1. pristine bixbyite Y2O3(111) surface, ligand transfer O* + BF3 → O-BF2* + F*, which hands F to a top Y atom (originally bonded to 5 O), 1.94 nm² cell: r²SCAN+rVV10 fluorine-yttrium distance in the transition-state geometry, for the bond that forms 3.30 Å, boron-oxygen distance in the transition-state geometry, for the bond that forms 1.36 Å, interatomic B-F distance in the activated complex (bond cleaved by the reaction) 2.06 Å, lower bound for the TS imaginary mode (magnitude) 190 cm^-1
2. bare ZrN(100) surface, ordered monolayer of the amine C6H7N (R-NH2 → RNH2*, R = phenyl), 3.82 molecules per nm², 2 per cell: r²SCAN+rVV10 on rev-vdW-DF2 geometries (remark: not checked against measurements) reaction energy per molecule relative to the uncoated surface and gas-phase molecules (negative = favorable) -1.37 eV, substrate workfunction (WF) before SAM deposition 2.29 eV
3. unsupported (100) nanosheet comprising 6 cationic layers of orthorhombic Pca21-HfO2, polar axis c, 1×2 cell, bare, doped with 1 Al for Hf and 1 F for O per 51 Å² cell, dopants in the outermost cation layer: LDA on r²SCAN+rVV10 geometries (remark: not checked against measurements) solution energy per aluminium atom from corundum and HF, releasing monoclinic HfO2 and H2O -1.560 eV per Al, ΔE_vac(doped) − ΔE_vac(undoped) with ΔE_vac taken as dopant-side face minus far face 0.69 eV
4. InAl3P4 in No. 215, bismuth substitutional on aluminum, ordered alloy, chemical potentials referenced to the elemental phases: HSE06 hybrid DFT (remark: not checked against measurements) defect formation energy at mid-gap 3.19 eV, defect charge state q (EF at midgap) 0.00 e, defect formation energy at the valence band maximum (q = +2) 1.42 eV, defect formation energy at the valence band maximum (q = +1) 2.03 eV, defect formation energy at the valence band maximum (q = 0) 3.19 eV
5. step Ru(acac)2(CO)2* → Ru(CH3C(O)CHC(CH2)O)(acac)(CO)2* + H* on an Ru(10-15) slab carrying 5.9 preadsorbed NH per nm², 1.69 nm² cell, acac: acetylacetonate: rev-vdW-DF2 (remark: this method missed its lab check on clean surfaces' barriers; the search may have missed a lower arrangement of the layer) energy barrier for the surface reaction from the adsorbed initial state 0.76 eV, ETS relative to the gas-phase reactant -1.48 eV
6. Mo interstitial in a-Al2SiO5, charge +2, Fermi level at mid-gap, mean over cells' lowest sites: HSE06 on r²SCAN geometries (remark: not checked against measurements; a learned potential made the glass) solution energy with a gas-phase Mo atom as reference -3.42 eV
7. Ge4Se3S in P-1, Co_Ge center, an ordered alloy, on the 2i site with 1 S + 2 Se neighbours at a mean 2.53 Å: HSE06 hybrid DFT (remark: less sure for a partly filled d or f shell; this method missed its lab check) trap level Et − Ev (0/-) 0.97 eV, trap depth Ec − Et (0/-) 0.50 eV
8. MgAl2O4 spinel in Fd-3m, P_O center: HSE06 hybrid DFT (remark: the host's gap may be too narrow; not checked against measurements) trap level Et − Ev (3+/+) 2.73 eV, trap depth Ec − Et (3+/+) 4.45 eV, trap level Et − Ev (+/0) 3.24 eV, trap depth Ec − Et (+/0) 3.94 eV, trap level Et − Ev (0/-) 3.95 eV, trap depth Ec − Et (0/-) 3.23 eV
9. protonolysis reaction MoF5(g) + HCOOH(g) → Mo(HCOO)F4(g) + HF(g): transition-state theory with Eckart tunneling on PBE0-D3(BJ)//ωB97X-D3(BJ) (remark: the same calculation in ωB97M-V missed its lab check on rates; a lower saddle may exist; overstated, as the saddle lies below the reactants) log10 k at 100 °C (high-pressure limit, k in cm³ molecule⁻¹ s⁻¹) -14.5, log10 k at 200 °C (high-pressure limit, k in cm³ molecule⁻¹ s⁻¹) -14.5, log10 k at 300 °C (high-pressure limit, k in cm³ molecule⁻¹ s⁻¹) -14.5, log10 k at 400 °C (high-pressure limit, k in cm³ molecule⁻¹ s⁻¹) -14.4
10. nitrogen vacancy with added oxygen near the interface between Si3N4 and (001) silicon, 2.1 Å into the amorphous Si3N4 from interface 1: HSE06 hybrid DFT (remark: one site in one model; one charge is only metastable; this method missed its lab check) E(+1/0) − EV, with EV of Si 1.54 eV
11. one excess Rh atom in hydrogenated a-SiCN at 21 at.% H, Fermi level at mid-gap: HSE06 on r²SCAN geometries (remark: not checked against measurements; the glass is a bond-switching model; no lower charge was tried; the guest binds to a flaw of the glass in some cells) stable charge state q -1 e
12. SiOCN (amorphous, 11 at% H, model formula Si40O40N18C10H14), reaction Si-N + H2S → Si-SH + H-N of one molecule with one Si-N bond, at one 1.74 Å bond picked as typical, with the attacked Si bonded to 3 O and 1 N, and the leaving N to 1 H and 2 Si at angles of 107° and 139° to the bond: rev-vdW-DF2 on r²SCAN+rVV10 geometries (remark: the same calculation in r2SCAN+rVV10 missed its lab check on reaction energies; the glass is a bond-switching model; the attacked bond doesn't fully break) ΔE_rxn (vs. free molecule + empty glass, negative = favourable) 1.40 eV
13. gaseous As(NEtMe)2(OH), name: bis(ethylmethylamino)(hydroxy)arsine: ωB97M-V without VV10//ωB97X-D3(BJ) (remark: not checked against measurements) rotationally averaged electronic polarisability in the static limit 19.3 Å^3
14. m-HfO2, H_i–W_Hf, charge -1, spin 1, about C1 symmetry, nucleus: O with 3 Hf at 2.07 to 2.16 Å and 1 W at 2.67 Å, 2.67 Å from the atom with the most spin: r²SCAN on HSE06 geometries ¹⁷O nuclear quadrupole coupling e²Qq/h 0.46 MHz, site spin magnetisation (Voronoi-cell integration) 0.061 electrons
15. C in Fd-3m, Zn on C's site, charge 0, spin 1, about C2v symmetry, nucleus: C with 3 C at 1.48 to 1.51 Å and 1 Zn at 1.78 Å, 2.94 Å from the atom with the most spin, mean of 2 alike: HSE06 hybrid DFT A_iso(¹³C) 8.84 MHz, anisotropic ¹³C HFC A_aniso (A∥ = A_iso + 2A_aniso) 8.21 MHz, site spin magnetisation (Voronoi-cell integration) 0.133 electrons, s contribution to the site's PAW-sphere spin magnetisation 0.005 electrons, p-projected spin magnetization within the atom's PAW sphere 0.088 electrons
16. Ru at the coincidence interface of Ir(111) with Ta-terminated WC-type TaN(0001), one solute atom per 1.02 nm², matched at 16:13 surface cells, rotated by 13.9°, TaN strained by 2.7% and 2.7%: r2SCAN meta-GGA (remark: not checked against measurements; an idealized interface, with no sites tried inside the TaN; the host has moments that may be an artifact; the conductor would break within itself first) free-surface segregation energy of a solute from a substitutional site in bulk Ir to the Ir fracture surface (negative if bound) -0.10 eV
17. cubic ZnSe, Li_Zn–In_Zn, charge 0, atom: In with 4 Se at 2.55 to 2.60 Å, part of the defect: r²SCAN ΔSCF (remark: such values missed their lab check, which had only other elements) In 3d core-level binding energy shift relative to substitutional In on the Zn site in charge state +1 -0.37 eV, initial-state contribution to the In 3d core-level shift relative to substitutional In on the Zn site in charge state +1 -0.38 eV, final-state component of the In 3d CLS (vs. In_Zn with q = +1) 0.01 eV
18. bare W(110) surface, surface W atom (bonded to H and 10 W; level with the adsorbate-free surface's top heavy atom) beside intact adsorbed Ta(NMe2)5, coverage 0.88 per nm²: RPBE ΔSCF on r²SCAN+rVV10 geometries (remark: its lab check passed, but had no case like this; partly dissociated, with a bond stretched by over 18%; at best metastable, as a reacted form is lower) W 4f7/2 BE (vs. EF, one-point calibration to experiment) 31.13 eV, EB(W 4f7/2) − EB(substrate W 4f7/2) -0.26 eV
19. CH3C(ads) on Ir(100), 1.19 nm² cell: r²SCAN+rVV10//rev-vdW-DF2 ΔEf per adsorbate at 10.1 nm^-2 vs. CH4(g) and H2(g), mean 1.35 eV
20. VN in P-6m2, Sn diffusion by exchange with a vacancy, on N's site, paired with a vacancy of N: r2SCAN meta-GGA (remark: a structure wasn't relaxed in its final electronic state) net atomic charge of Sn from Bader analysis, lowest-energy state -0.38 e, magnetic moment of the tin atom in the minimum-energy configuration 0 μB, defect-induced volume change upon relaxation, lowest-energy state 21.0 Å^3, d_min(Sn-V) in the lowest-energy configuration 2.30 Å, d_min(Sn-N) in the lowest-energy configuration 2.79 Å
21. Zn4SeS3 in P-43m, Fe_i center, an ordered alloy: HSE06 hybrid DFT d_min(Fe–S), q = +2 2.33 Å, d_min(Fe–S), q = +1 2.35 Å, d_min(Fe–S), q = 0 2.32 Å
22. hydroxylated w-ZnO(0001) with a bridging OH coverage of 5.6 nm⁻², surface O atom (bonded to H and 2 Zn; donating an H bond to O; 0.2 Å above the adsorbate-free surface's top heavy atom) beside the adsorbed product of the step O-ZnEt* + H2O2 → O-Zn(OEt)* + H2O (earlier: ZnEt2 binds at O-H and loses Et as C2H6), coverage 0.92 per nm²: r²SCAN on r²SCAN+rVV10 geometries (remark: the slab has an unscreened polarization field; the product may have lower forms) Bader charge on O in the ground state -1.29 e, Bader charge on core-ionised O, counting the hole's positive charge -0.87 e
23. gaseous MoOBr, name: bromooxomolybdenum: binary-encounter-Bethe (BEB) theory on G0W0 levels//ωB97X-D3(BJ) (remark: not checked against measurements) total electron-impact ionization cross section at 70 eV 10.9 Å², total electron-impact ionization cross section at 100 eV 10.5 Å², total electron-impact ionization cross section at 200 eV 8.32 Å², total electron-impact ionization cross section at 500 eV 4.90 Å², total electron-impact ionization cross section at 1000 eV 2.97 Å²
24. amorphous gallium zinc oxide with an atomic Ga:Zn ratio of 5:1, Ga atom (bonded to 5 O; 3.28 Å from the defect) at an O vacancy with one H 2.9 Å away (charge -1; as H on metal; the missing O was bonded to 3 Ga; the metals nearest to the vacant site are Ga at 1.5 Å, Ga at 1.6 Å, Ga at 2.1 Å, Ga at 3.1 Å and Ga at 3.5 Å): r2SCAN meta-GGA (remark: not checked against measurements; a learned potential made the glass; metals trap two of the electrons; without the cell's charged background, about 0.2 eV higher per unit of positive charge; with the core hole its sign may differ) Ga 1s BE shift (initial state only) vs. mean Ga BE of the defect-free film -0.08 eV, initial-state chemical shift of the Ga 1s XPS binding energy from the same atom's defect-free value -0.03 eV
25. Ni3Si in Pm-3m, P_i center, another low site, P next to 8 Ni and 2 Si, host Ni displaced off the lattice sites, 1.01 Å from the nearest ideal Ni site: r2SCAN meta-GGA shortest P-Ni interatomic distance 1.97 Å, shortest P-Si interatomic distance 2.29 Å
26. Mo(110) covered by a half-monolayer O adlayer in threefold hollows, (2×1) periodicity, one impact of a neutral 50 eV Ar atom, incident at 30° from the normal, on a line that passes 0.18 Å from Mo at the top and 1.82 Å from O 1.1 Å above the top, slab at 0 K, depths below the host's highest atom, negative above it: r²SCAN molecular dynamics (remark: one trajectory, not a mean) potential energy change at 113.6 fs 25.01 eV, potential energy change at 533.6 fs 8.05 eV
27. amorphous multicomponent oxide with In, Ga and Zn cations in a mole ratio of 1:3:6, Zn atom (bonded to 4 O; 3.07 Å from the defect) at an O vacancy holding one H (charge -1; as H on metal; the missing O was bonded to 1 In, 1 Ga and 2 Zn; nearest metals Zn at 1.6 Å, Zn at 1.8 Å, Ga at 2.2 Å, In at 2.3 Å and Zn at 2.6 Å): LAK on r²SCAN geometries (remark: such values missed their lab check; a learned potential made the glass; it may ionize in a larger cell; metals trap two of the electrons, and in HSE06 such forms are almost never as stable as charge +1) ⁶⁷Zn NQCC (C_Q) 14.2 MHz
28. (0001)-oriented β-Si3N4 covered by NH2 and NH species at respective areal densities of 6.0 and 6.0 per nm², etch step (*N)2(*NH)Si(OH) + H2O(g) + NH3(g) → (*N)2Si(OH)2···*NH2 + NH3(g) (H2O adding across the Si-N back bond (to *NH), with NH3 as the proton's relay), 1.50 nm² cell: r²SCAN+rVV10 highest occupied level of the slab relative to the vacuum level before reaction -4.49 eV, vacuum-aligned LUMO level of the starting slab -0.58 eV, highest occupied energy level of the slab relative to vacuum after the reaction step and removal of any gaseous product -4.39 eV, slab LUMO energy vs. vacuum after reaction, with any gas-phase product removed -0.60 eV
29. (0001) surface of AlN with three fluorine atoms for every four outermost aluminum atoms, surface F atom (bonded to Al, and to Hf of the adsorbate; 0.2 Å below the adsorbate-free surface's top heavy atom; one of 2 alike) beside intact adsorbed Hf(NMe2)4, coverage 1.00 per nm²: r²SCAN+rVV10 (remark: the slab has an unscreened polarization field; partly dissociated, with a bond stretched by over 18%; a bond of the surface opens) bond distance R(F–Al) 1.73 Å, F–Hf(ads) bond length 2.15 Å
30. hydroxylated α-Al2O3(0001) (15.3 bridging OH/nm²), band of the umbrella of CH3 bonded to Si (2 modes per cell) at the reacting site before the step O-H* + O-SiMe2(NMe2)* → (O)2SiMe2* + HNMe2 (earlier: SiMe2(NMe2)2 binds at O-H and loses NMe2 as HNMe2), 1.4 nm² cell: rev-vdW-DF2 (remark: such values missed their lab check in r2SCAN+rVV10) intensity-weighted mean harmonic frequency 1218 cm^-1
31. decomposition of Si2Cl6* to SiCl2SiCl3* + Cl* over silicon-terminated TaSi2(10-12) with preadsorbed fluorine (15.7 atoms/nm²), 1.53 nm² cell: harmonic transition-state theory on RPBE//rev-vdW-DF2 (remark: the layer has a lower arrangement that the search missed; the barrier may be far too high, as the path may not begin at the reactant's lowest pose; the surface itself rearranges; counts from the reactant's rearranged layer; the top may be too high, as its layer is in a higher form than the reactant's; the search may have missed a lower arrangement of the layer; may include a further rebuilding of the surface; no saddle was found on the path; may be too fast, as any rise to the separated fragments isn't counted) log10(reaction probability per collision from the gas) at 300 °C, site blocking by the layer ignored -29.2
32. the gas-phase protolysis Cu(dmap)2 + HI → Cu(dmap)I + Hdmap, Hdmap: 1-dimethylamino-2-propanol, dmap: 1-dimethylamino-2-propoxide: ωB97X-D3(BJ) ΔS of reaction at 1 bar and 298 K 67.6 J/(mol K), ΔZPVE from reactants to products 13.6 kJ/mol